{"formula": "monoclinic P21/c ZrO2 doped with 12.5% Ce on the cation sites", "case": "film constrained in plane to the (001) net of the polar phase, biaxially strained by +2%, own lowest-energy orientation, alloy modeled by one Zr28Ce4O64 SQS", "xc": "HSE06 on r2SCAN+rVV10 geometries", "remark": "not checked against measurements", "highest filled level relative to the polar Pca21 film's (aligned at the anions) [eV]": -0.01, "lowest empty level relative to the polar Pca21 film's (aligned at the anions) [eV]": 0.20}
{"formula": "Pca2₁ ZrO2 with 6.25% Nd on cation sites, compensated by vacancies on 1.56% of O sites", "case": "film constrained in plane to the (111) net of the polar phase, biaxially strained by +2%, own lowest-energy orientation, alloy modeled by one Zr30Nd2O63 SQS", "xc": "HSE06 on r2SCAN+rVV10 geometries", "remark": "not checked against measurements; 4f levels left out", "highest filled level relative to the polar Pca21 film's (aligned at the anions) [eV]": 0.00, "lowest empty level relative to the polar Pca21 film's (aligned at the anions) [eV]": 0.00}